Q: What does r²SCAN + spin-orbit coupling give for electrons in ordered Ge₀.₁₈₇₅Si₀.₈₁₂₅ (P1, No. 1) (remark: The undoped crystal's own electrons and holes change the coefficient by 10 μV/K or more up to 10¹⁹ per cm³ at 900 K, and the second set's often at heavier doping and lower temperature too. Those values hang on the gap, and on giving electrons and holes the same relaxation time. r2SCAN usually makes a gap too narrow. HSE06 gives these bands a gap of 1.07 eV)?
A: The Seebeck coefficient at 900 K (doping 1e+18 per cm³) is -206 μV/K, the Seebeck coefficient at 900 K (doping 1e+19 per cm³) is -431 μV/K, the Seebeck coefficient at 900 K (doping 1e+20 per cm³) is -258 μV/K and the Seebeck coefficient at 900 K (doping 1e+21 per cm³) is -100 μV/K.

Task: estimate the HSE06 + spin-orbit coupling result for holes in celestine (SrSO₄).
Answer: Seebeck coefficient at 900 K (doping 1e+18 per cm³) 855 μV/K, Seebeck coefficient at 900 K (doping 1e+19 per cm³) 656 μV/K, Seebeck coefficient at 900 K (doping 1e+20 per cm³) 458 μV/K and Seebeck coefficient at 900 K (doping 1e+21 per cm³) 262 μV/K

Task: estimate the r²SCAN + spin-orbit coupling result for electrons in Ti₂Sn (P6₃/mmc, No. 194) (remark: The undoped crystal's own electrons and holes change the coefficient by 10 μV/K or more up to 10²¹ per cm³ at 300 K, up to 10²¹ at 600 K and up to 10²¹ at 900 K, and the second set's often at heavier doping and lower temperature too. Those values, of which some even have their sign reversed, hang on the overlap, and on giving electrons and holes the same relaxation time. HSE06 gives these bands no gap).
Answer: Seebeck coefficient at 900 K (doping 1e+18 per cm³) 8 μV/K, Seebeck coefficient at 900 K (doping 1e+19 per cm³) 8 μV/K, Seebeck coefficient at 900 K (doping 1e+20 per cm³) 5 μV/K and Seebeck coefficient at 900 K (doping 1e+21 per cm³) -20 μV/K

Q: What does HSE06 + spin-orbit coupling give for holes in Mg₂V₂O₇ (C2/c, No. 15) (remark: The holes are so heavy that they may hop rather than move in bands, which the calculation assumes)?
A: The Seebeck coefficient at 900 K (doping 1e+18 per cm³) is 859 μV/K, the Seebeck coefficient at 900 K (doping 1e+19 per cm³) is 661 μV/K, the Seebeck coefficient at 900 K (doping 1e+20 per cm³) is 462 μV/K and the Seebeck coefficient at 900 K (doping 1e+21 per cm³) is 265 μV/K.

Q: What does r²SCAN + spin-orbit coupling give for electrons in Tb(HCO₂)₃ (R3m, No. 160)?
A: The Seebeck coefficient at 900 K (doping 1e+18 per cm³) is -734 μV/K, the Seebeck coefficient at 900 K (doping 1e+19 per cm³) is -536 μV/K, the Seebeck coefficient at 900 K (doping 1e+20 per cm³) is -339 μV/K and the Seebeck coefficient at 900 K (doping 1e+21 per cm³) is -158 μV/K.

Task: estimate the HSE06 + spin-orbit coupling result for holes in As₂Te₃O₁₁ (P-1, No. 2).
Answer: Seebeck coefficient at 900 K (doping 1e+18 per cm³) 772 μV/K, Seebeck coefficient at 900 K (doping 1e+19 per cm³) 574 μV/K, Seebeck coefficient at 900 K (doping 1e+20 per cm³) 376 μV/K and Seebeck coefficient at 900 K (doping 1e+21 per cm³) 183 μV/K

Task: estimate the r²SCAN + spin-orbit coupling result for holes in Ca₃ZnO₄ (Pmn2₁, No. 31).
Answer: Seebeck coefficient at 900 K (doping 1e+18 per cm³) 803 μV/K, Seebeck coefficient at 900 K (doping 1e+19 per cm³) 604 μV/K, Seebeck coefficient at 900 K (doping 1e+20 per cm³) 406 μV/K and Seebeck coefficient at 900 K (doping 1e+21 per cm³) 202 μV/K

Task: estimate the r²SCAN + spin-orbit coupling result for electrons in Y₃BiO₇ (Cmcm, No. 63).
Answer: Seebeck coefficient at 900 K (doping 1e+18 per cm³) -598 μV/K, Seebeck coefficient at 900 K (doping 1e+19 per cm³) -400 μV/K, Seebeck coefficient at 900 K (doping 1e+20 per cm³) -212 μV/K and Seebeck coefficient at 900 K (doping 1e+21 per cm³) -68 μV/K

Task: estimate the r²SCAN + spin-orbit coupling result for electrons in Mg₂TiIr₅B₂ (P4/mbm, No. 127) (remark: The undoped crystal's own electrons and holes change the coefficient by 10 μV/K or more up to 10²¹ per cm³ at 300 K, up to 10²¹ at 600 K and up to 10²¹ at 900 K, and the second set's often at heavier doping and lower temperature too. Those values, of which some even have their sign reversed, hang on the overlap, and on giving electrons and holes the same relaxation time. r2SCAN can close a real gap).
Answer: Seebeck coefficient at 900 K (doping 1e+18 per cm³) 16 μV/K, Seebeck coefficient at 900 K (doping 1e+19 per cm³) 16 μV/K, Seebeck coefficient at 900 K (doping 1e+20 per cm³) 16 μV/K and Seebeck coefficient at 900 K (doping 1e+21 per cm³) 16 μV/K

Task: estimate the r²SCAN + spin-orbit coupling result for holes in BaBe2Si2O7 (Pmn21) (remark: The holes are so heavy that they may hop rather than move in bands, which the calculation assumes).
Answer: Seebeck coefficient at 900 K (doping 1e+18 per cm³) 871 μV/K, Seebeck coefficient at 900 K (doping 1e+19 per cm³) 672 μV/K, Seebeck coefficient at 900 K (doping 1e+20 per cm³) 474 μV/K and Seebeck coefficient at 900 K (doping 1e+21 per cm³) 276 μV/K

Q: What does r²SCAN + spin-orbit coupling give for electrons in C12H8FeN10 (C2/m) (remark: The undoped crystal's own electrons and holes change the coefficient by 10 μV/K or more up to 10¹⁸ per cm³ at 900 K, and the second set's often at heavier doping and lower temperature too. Those values hang on the gap, and on giving electrons and holes the same relaxation time. r2SCAN usually makes a gap too narrow. HSE06 gives these bands a gap of 2.90 eV; The electrons are so heavy that they may hop rather than move in bands, which the calculation assumes)?
A: The Seebeck coefficient at 900 K (doping 1e+18 per cm³) is -737 μV/K, the Seebeck coefficient at 900 K (doping 1e+19 per cm³) is -562 μV/K, the Seebeck coefficient at 900 K (doping 1e+20 per cm³) is -364 μV/K and the Seebeck coefficient at 900 K (doping 1e+21 per cm³) is -158 μV/K.

Task: estimate the HSE06 + spin-orbit coupling result for electrons in α-Na₃AlH₆.
Answer: Seebeck coefficient at 900 K (doping 1e+18 per cm³) -532 μV/K, Seebeck coefficient at 900 K (doping 1e+19 per cm³) -335 μV/K and Seebeck coefficient at 900 K (doping 1e+20 per cm³) -158 μV/K